First-principles data

[vdW-DF] orthorhombic HfCoGa2 (Cmcm, No. 63), ε_biax = +2% in the (100) plane: density of states within about 0.2 eV of the Fermi level = 0.425 states/eV per atom
[DFT (PBEsol)] tetragonal Sr2MgPBi (P4/mmm, No. 123): density of states within about 0.2 eV of the Fermi level = 0.100 states/eV per atom
[DFT (PBEsol)] Fe2PtMn3Ni2 (R3m) (remark: doubtful): density of states within about 0.2 eV of the Fermi level = 1.242 states/eV per atom, spin polarisation near the Fermi level = -10.81 %, largest spin moment on one atom = 1.975 μB
[DFT-LDA] InAl3P4 (I4/mmm): density of states within about 0.2 eV of the Fermi level = 0.436 states/eV per atom